Computed values

Q: What does ωB97X-D3(BJ) give for gaseous CClI⁺ (doublet, cation of: chloroiodomethylene)?
A: The mode 1 harmonic frequency (3 modes sorted low to high) is 240 cm-1, the mode 2 harmonic frequency (3 modes sorted low to high) is 557 cm-1 and the mode 3 harmonic frequency (3 modes sorted low to high) is 1162 cm-1.

Q: What does PBEsol give for the band of the antisymmetric deformation of SiH3 bonded to Ge (2 modes per cell) at the reacting site before the step SiH3* → SiH* + H2(g) (at two bonded surface atoms (Ge-SiH3 and Ge-H)) on Si(110) surface with all other sites capped by H (cell area 1.3 nm²)?
A: The harmonic freq. (intensity-weighted avg.) is 884 cm-1.

Task: estimate the r2SCAN+rVV10 result for the band of the antisymmetric C-H stretch of CH3 bonded to C (6 modes per cell) at the reacting site after the step Ge-H* + Hf(NEtMe)4 → Ge-Hf(NEtMe)3* + HNEtMe on Ge(100)-(2×1):H with one H bonded to each Ge of every dimer (cell area 1.3 nm²) (remark: the product may have lower forms).
Answer: harmonic freq. (intensity-weighted avg.) 3096 cm-1, anharmonic wavenumber estimated from a Morse potential 2968 cm-1 and harmonic frequency of the deuterated isotopologue (D replacing H) 2293 cm-1

Task: estimate the r2SCAN result for $\mathrm{v_{O}}$–$\mathrm{B_{Mg}}$ in rocksalt MgO (charge +3, Cs symmetry, local vibrational mode: the highest of 4, mainly a stretch of O-B) (remark: its lab check passed, but had no case like this).
Answer: ν$_{harm}$ 1175 cm-1, ω$_{harm}$ (defect B: ¹¹B → ¹⁰B) 1218 cm-1 and ¹⁸O-labelled mode wavenumber in the harmonic approximation (label replacing one ¹⁶O at 1.40 Å from the B of the defect) 1166 cm-1

Task: estimate the HSE06 at r2SCAN's lattice result for $\mathrm{Ti_{Zr}}$–$\mathrm{Si_{Zr}}$ in m-ZrO$_2$ (charge 0, C1 symmetry, local vibrational mode: the 3rd highest of 3) (remark: its lab check passed, but had no case like this; the structure may be metastable in r2SCAN; may lie within the host's longitudinal optical band).
Answer: ν$_{harm}$ 862 cm-1

Task: estimate the PBEsol result for the band of the Ge-H stretch of GeH bonded to three Si (one mode per cell) at the reacting site before the step Si-H* + MoO2Cl2 → Si-MoO2Cl* + HCl on Si0.5Ge0.5(100)-(2×1), with one H on each dimer atom (1.2 nm² cell) (remark: one random arrangement of the alloy).
Answer: ν̃_harm 2010 cm-1

Q: What does PBEsol at r2SCAN's lattice give for $\mathrm{O_{i}}$–$\mathrm{P_{Si}}$ in alpha-quartz SiO$_2$ (P3$_2$21) (charge +1, C1 symmetry, local vibrational mode: the 2nd highest of 2, shared by the defect's P and O, in a phonon gap) (remark: its lab check passed, but had no case like this)?
A: The ν$_{harm}$ is 903 cm-1.

Q: What does PBEsol at r2SCAN's lattice give for $\mathrm{H_{i}}$–$\mathrm{Mg_{Si}}$ in β-Si$_3$N$_4$ (charge 0, Cs symmetry, local vibrational mode: the 2nd highest of 3 found about its light atoms, a bend or wag of H across its bond to N) (remark: may lie within the host's longitudinal optical band)?
A: The ν$_{harm}$ is 1100 cm-1.

Q: What does rev-vdW-DF2 give for the band of the Al-N stretch of NH2 bonded to Al (mixed with the motion of the slab's own bonds; 2 modes per cell) at the reacting site before the step N-H* + HfCl4 → N-HfCl3* + HCl on AlN(10$\bar{1}$0) with 1 ML NH$_2$ atop surface Al and 1 ML H atop surface N (one per site) (cell area 0.9 nm²)?
A: The harmonic freq. (intensity-weighted avg.) is 694 cm-1.

Q: What does PBEsol at r2SCAN's lattice give for Al on Y's site next to interstitial H in cubic Y2O3 (Ia-3) (charge +1, C1 symmetry, local vibrational mode: the 2nd highest of 6, a bend or wag of H across its bond to O) (remark: the structure may be metastable in r2SCAN)?
A: The ν$_{harm}$ is 1032 cm-1.

Task: estimate the HSE06 at r2SCAN's lattice result for Fe on Ga's site next to interstitial N in wurtzite GaN (P63mc) (charge -1, Cs symmetry, local vibrational mode: the highest of 3, mainly a stretch of N-N).
Answer: ν$_{harm}$ 1213 cm-1

Task: estimate the rev-vdW-DF2 result for the band of the C-H stretch of CH bonded to two C and Hf (the lower in wavenumber of 2 such; one mode per cell) at the reacting site after the step O-H* + Hf(MeCp)2Me(OMe) → O-Hf(MeCp)2(OMe)* + CH4 on hydroxylated (0001) surface of α-Al$_2$O$_3$ at a bridging OH coverage of 15.3 nm⁻² (cell area 1.4 nm²) (remark: such values missed their lab check in r2SCAN+rVV10; the product may have lower forms).
Answer: ν̃_harm 3043 cm-1

Task: estimate the PBEsol at r2SCAN's lattice result for $\mathrm{N_{i}}$–$\mathrm{Zr_{Hf}}$ in monoclinic HfO$_2$ (charge +2, C1 symmetry, local vibrational mode: the 2nd highest of 2, an asymmetric O-N-O stretch) (remark: its lab check passed, but had no case like this).
Answer: ν$_{harm}$ 927 cm-1

Task: estimate the ωB97X-D3(BJ) result for gaseous SeOCl2 (name: dichlorooxoselenium).
Answer: mode 1 harmonic frequency (6 modes sorted low to high) 161 cm-1, mode 2 harmonic frequency (6 modes sorted low to high) 248 cm-1, mode 3 harmonic frequency (6 modes sorted low to high) 285 cm-1, mode 4 harmonic frequency (6 modes sorted low to high) 387 cm-1, mode 5 harmonic frequency (6 modes sorted low to high) 416 cm-1 and mode 6 harmonic frequency (6 modes sorted low to high) 1058 cm-1

Q: What does r2SCAN give for $\mathrm{H_{i}}$–$\mathrm{O_{As}}$ in zincblende AlAs (F$\bar{4}$3m) (charge 0, Cs symmetry, local vibrational mode: the 3rd highest of 10 found about its light atoms, a bend or wag of H across its bonds to Al and Al) (remark: further local modes may be missing)?
A: The ν$_{harm}$ is 627 cm-1, the harmonic frequency calculated in the 64-atom host supercell with one k-point is 625 cm-1 and the ¹⁸O-labelled mode wavenumber in the harmonic approximation (label replacing the ¹⁶O of the defect) is 624 cm-1.

Task: estimate the r2SCAN result for $\mathrm{Si_{In}}$–$\mathrm{P_{In}}$ in zincblende InP (F$\bar{4}$3m) (charge +1, Cs symmetry, local vibrational mode: the highest of 10 found about its light atoms, mainly a stretch of P-Si) (remark: the defect has a further local mode, which wasn't calculated; further local modes may be missing).
Answer: ν$_{harm}$ 478 cm-1, harmonic frequency calculated in the 64-atom host supercell with one k-point 473 cm-1 and harmonic wavenumber for ²⁸Si → ³⁰Si isotopic substitution at the Si atom of the defect 469 cm-1